## K3Ag3BiSb (R3m)
r2SCAN results
calculated band gap: 1.4 eV

## tetragonal CsSnBr₃
HSE06 results
calculated band gap: 0.9 eV

## Al2 Ge1 Mg1 O6 (R3, #146)
HSE06 results
calculated band gap: 6.4 eV

## Be1 Co3 W2 (Cmcm, #63), spin-restricted
r2SCAN results
calculated band gap: 0.0 eV

## Cs1 Fe3 O6 (P312, #149)
r2SCAN+U results
calculated band gap: 1.1 eV

## Cl1 Cs1 F4 (Immm, #71)
HSE06 results
calculated band gap: 5.5 eV

## UO2Br2 (Pnma)
HSE06 results
calculated band gap: 2.6 eV

## Ge1 Pb1 S3 (P2₁/c, #14)
HSE06 results
calculated band gap: 2.7 eV
expt.: band gap 2.4 eV (monoclinic)

## La1 O6 Sc1 Te1 (P312, #149)
HSE06 results
calculated band gap: 5.1 eV

## ThSnBr6 (P-6)
HSE06 results
calculated band gap: 3.5 eV

## Cl4 Nb1 (Immm, #71)
PBE results
calculated band gap: 1.1 eV

## Cl1 Cu1 Hg1 S1 (P2/m, #10)
r2SCAN results
calculated band gap: 0.6 eV
expt.: Cl1 Cu1 Hg1 S1 (orthorhombic): band gap 1.52 eV (298 K)

## As4 Ca3 (Ibam, #72)
GW (G₀W₀@r2SCAN) results
calculated band gap: 0.7 eV

## BiMgO2Br (Amm2)
HSE06 results
calculated band gap: 3.5 eV

## Ca3 Ho4 O9 (C2/m, #12)
HSE06 results
remark: 4f levels left out
calculated band gap: 4.8 eV

## Lu3 Pt4 (R-3, #148)
PBE results
calculated band gap: 0.0 eV

## Cl7 La2 Tl1 (P1, #1)
HSE06 results
calculated band gap: 5.6 eV

## Al4 Cl16 Cs3 Rb1 (P-4, #81)
DD-r2SCANH with spin-orbit coupling results
calculated band gap: 9.2 eV

## K6F7 (P-1)
r2SCAN+rVV10 results
calculated band gap: 1.9 eV

## half-Heusler LiAlGe
HSE06 results
calculated band gap: 0.4 eV

## Hf3Fe4Si4 (Immm), no spin
PBE results
calculated band gap: 0.0 eV

## Ca2 Cs1 F6 K1 (Cmmm, #65)
r2SCAN0 results
calculated band gap: 10.1 eV

## La1 S3 Th1 (R3c, #161)
r2SCAN+rVV10 results
calculated band gap: 0.0 eV

## Cs2 F6 Po1 (Fm-3m, #225)
HSE06 results
calculated band gap: 6.4 eV